r²SCAN + Landauer transport gives Ni guest atoms at the symmetric (11-21)[1-100] tilt boundary of hcp Ru (solute in place of Ru, solute density per area 2.39 nm⁻²) (remark: this method missed its lab check on pure metals' clean boundaries; may not be converged) an impurity-induced excess boundary resistance (resistance × area) of 0.061 fΩ m², an areal resistance of 0.457 fΩ m², a mean electron reflectivity of 41.7 % and a G/A (Landauer) of 0.9140 ×10¹⁵ S/m².

HSE predicts that C_O-H complex near the a-SiO2/a-InGaZnO4 interface (at a depth of 6.7 Å in amorphous InGaZnO4 from interface 2) (remark: one site in one model; the passivant doesn't stay bonded at the defect) has a net spin magnetic moment in charge state +5 of 0.00 μB.